With SevenNet-l3i5 (machine-learned potential), we obtain for CaFe2PAs (space group I4mm) (remark: without LO-TO splitting) a highest Γ-point phonon frequency of 410 cm^-1.
With DFT-PBE, we obtain for MnGaGe(100) surface (space group P4/nmm) (5.9-Å-thick slab) (remark: doubtful) a near-EF spin polarization of -27.45 %.
Calculations on a sheet of In2TeSe (space group R3m) (1L nanosheet) with PBE0@PBE yield a calculated energy gap of 2.49 eV.
With DFT (LDA), we obtain for SnSiO4 (space group Cmmm) a lattice parameter a of 6.231 angstrom, a unit-cell parameter b of 6.385 angstrom, a cell length c of 2.941 angstrom, a volumetric mass density of 5.984 g/cm³, a mean nearest-neighbour distance of 1.827 angstrom and a shortest interatomic contact of 1.748 angstrom.
Calculations on Ta substituting for Te in Ni3TeO6 (space group R3) (1 in 4) with DFT-PBEsol (remark: doubtful: the moment doesn't fit the electron count, so bands are partly filled on this k-mesh) yield a net μ_spin per cell of 8.819 Bohr magnetons and a largest atomic spin magnetic moment of 1.471 Bohr magnetons.
With PBE+D3(BJ), we obtain for the Br_Se defect (next to 3 Mo) in Mo3WS4Se4 (space group R3m) (1/8 substitution) (remark: doubtful) an energy of substitution of 1.06 eV.
With DFT-PBE, we obtain for the (100) surface of Sc3Al2N5 (space group C2/m) (4.4 Å film) a work function φ of 5.07 eV.
With HSE06@PBE, we obtain for a neutral F interstitial in CaSrF4 (space group R-3m) (24-atom cell) a calculated max. energy gap near EF of 6.565 eV, a calculated HOMO-LUMO gap of 2.558 eV, a net μ_spin per cell of 1 Bohr magnetons and a largest atomic spin magnetic moment of 0.422 Bohr magnetons.
With DFT-PBE, we obtain for hcp Ru(0001) surface (8.6-Å-thick slab) a mean nearest-neighbour distance of 2.593 angstrom, a film thickness (nucleus to nucleus) of 6.286 angstrom and a shortest interatomic contact of 2.593 angstrom.
Calculations on the (110) surface of TiNiCuZn (space group P4mm) (6.5 Å film) with DFT-PBE yield a work function φ of 4.26 eV.
Calculations on zinc-blende GaSb(110) surface (space group F-43m) (8.6-Å-thick slab) with PET-MAD-S 1.6 (machine-learned potential) yield a surface energy of 0.56 J m⁻².
With hybrid DFT (HSE06), we obtain for the Pt_Hf defect in a sheet of HfSe2 (1/12 substitution) an EA of 4.73 eV.